| formula | symmetry | case | theory | remark | result |
|---|---|---|---|---|---|
| ferroelectric LiTaO3 | R3c | Re substituting for Li, 1 in 8 | optB88-vdW | doubtful: it includes the strain energy of another functional's geometry | substitution energy 5.49 eV |
| AlGa₂Ir₃ | P4/mmm | - | PET-MAD-S 1.6 (machine-learned potential) | - | cell volume per atom 13.7 Å³/atom |
| CaZn2AlSi | I-4m2 | (100) surface, 4.0 Å film | r2SCAN meta-GGA | - | surface formation energy 0.98 J/m2 |
| (111)-oriented PuRh₃ surface | Pm3̄m | 9.1 Å film | HSE03 | doubtful: it includes the strain energy of another functional's geometry | surface formation energy 1.36 J/m2 |
| (100)-oriented BaInP surface | Pnma | 7.6 Å film | HSE06 hybrid DFT | doubtful: it includes the strain energy of another functional's geometry | surface formation energy 0.75 J/m2 |
| FeIO₆Sr | P312 | neutral iodine self-interstitial, 27-atom cell | HSE06 hybrid DFT | not the ground state | largest displacement of a host atom 0.412 angstrom |
| (010)-oriented AgAuCu₂Sn₂ surface | Cmcm | 18.9 Å film | HSE06 hybrid DFT | doubtful | vacuum work function 4.50 eV |
| Sr4In8O15N | Pm | - | r2SCAN meta-GGA | - | calculated largest spacing between adjacent energy levels near the Fermi level 1.248 eV; calculated HOMO-LUMO gap 1.248 eV |
| (100)-oriented AuSn surface | Pnma | 4.3 Å film | r2SCAN meta-GGA | - | near-Fermi-level density of states (DOS, window half-width ≈ 0.2 eV) 0.483 states/eV per atom |
| Ir₃Nb | R3̄m | - | r2SCAN meta-GGA | - | elastic stiffness coefficient c33 696.6 GPa; elastic stiffness coefficient c44 205.1 GPa; νH 0.228; longitudinal sound speed in the polycrystalline material 5.842 km/s; polycrystalline transverse sound velocity 3.469 km/s; Debye characteristic temperature from elastic data 465.6 K |
| Cd₂HgMgTe₄ | P3m1 | - | DFT (PBEsol) | without LO-TO splitting | top zone-centre optical mode 253 cm⁻¹ |
| Ti3Zn2Ga | C2/m | Si substituting for Ga, 1 in 6 | BEEF-vdW | doubtful: it includes the strain energy of another functional's geometry | substitution energy -0.33 eV |
| (010)-oriented FePdSb₄ surface | P2₁/c | 6.4 Å film | DFT (PBEsol) | doubtful: the cells may differ in a second way, such as a distortion that only some of them made, so their differences needn't come from the stated change | near-Fermi-level density of states (DOS, window half-width ≈ 0.2 eV) 0.631 states/eV per atom |
| Ag2ZnAsSe3S | P1 | - | PET-MAD-S 1.6 (machine-learned potential) | - | cell volume per atom 24.8 Å³/atom |
| YScAgCu | P4mm | (110) surface, 4.8 Å film | r2SCAN meta-GGA | - | calculated band gap 0.00 eV |
| (101)-oriented CoMn₈ surface | I4/mmm | 9.4 Å film | DFT (PBEsol) | doubtful | mean nearest-neighbour distance 2.376 angstrom; z_max − z_min of the slab's atomic positions 8.309 angstrom; shortest interatomic distance d_min 2.342 angstrom |
| AgBaSbSr | F4̄3m | - | HSE06 hybrid DFT | - | median optical transition energy 1.064 eV |
| (001)-oriented Mg₂Y surface | I4₁/amd | 20.6 Å film | r2SCAN meta-GGA | - | vacuum work function 3.01 eV |
| O₆Ru₂Sr | P3̄1m | manganese atom occupying a ruthenium lattice site, 1 in 6 | PBEsol+SOC | doubtful: the moment doesn't fit the electron count, so bands are partly filled on this k-mesh | total magnetic moment per cell 2.207 μB; largest local magnetic moment (spin contribution) 2.389 μB; magnitude of the largest atomic orbital magnetic moment 0.062 μB |
| double perovskite In₂MnNiO₆ | - | - | DFT (PBEsol) | - | calculated band gap 0.34 eV |
| AgCu₂ | Fd3̄m | neutral vacant copper site, 24-atom cell, Ag-rich | PET-OMat-S (machine-learned potential) | - | energy of formation 0.83 eV |
| Sr2Ti2As2OF2 | I4/mmm | (100) surface, 8.0 Å film | r2SCAN+SOC | - | CBM depth below vacuum 2.46 eV |
| (010)-oriented AgBa₆Mg₅ surface | Cmmm | 9.0 Å film | HISS | - | calculated band gap 0.00 eV |
| (100)-oriented Ba₂F₂Fe₂OSe₂ surface | I4/mmm | 6.2 Å film | DFT (PBEsol) | - | near-Fermi-level density of states (DOS, window half-width ≈ 0.2 eV) 0.547 states/eV per atom; largest local magnetic moment (spin contribution) 3.090 μB |
| Ni₃Sc₂Si | P6₃/mmc | - | TM | - | near-Fermi-level density of states (DOS, window half-width ≈ 0.4 eV) 0.604 states/eV per atom |
| Mg₈Pt₆Sc | R3̄ | neutral vacant platinum site, 30-atom cell | DFT (PBEsol) | - | near-Fermi-level density of states (DOS, window half-width ≈ 0.4 eV) 0.395 states/eV per atom |
| Br₄MgPb | P2/m | - | MACE-MPA-0+D3(BJ) (machine-learned potential) | - | polycrystalline shear modulus in the Voigt-Reuss-Hill approximation 9.01 GPa; Young's modulus E in the Hill approximation 22.79 GPa; νH 0.265 |
| Cl₆CsTc | R3̄m | neutral vacant technetium site, 32-atom cell | DFT (PBEsol) | - | near-Fermi-level density of states (DOS, window half-width ≈ 0.4 eV) 1.137 states/eV per atom |
| (010)-oriented ClGdO₃Se surface | Pnma | 10.5 Å film | HISS | - | largest local magnetic moment (spin contribution) 6.921 μB |
| Ge₃Hf₃Zr₂ | P6₃/mcm | gallium atom occupying a germanium lattice site, 1 in 12 | rev-vdW-DF2 | - | near-Fermi-level density of states (DOS, window half-width ≈ 0.4 eV) 0.507 states/eV per atom |
| Bi₂GeTeY₄ | P2/m | neutral bismuth-on-germanium antisite, 32-atom cell | HISS | - | near-Fermi-level density of states (DOS, window half-width ≈ 0.4 eV) 0.132 states/eV per atom |
| Se₃Tl₂Zr | P2₁/m | neutral argon in an interstitial position, 24-atom cell, from the pure elements | r2SCAN meta-GGA | - | energy of formation 2.13 eV |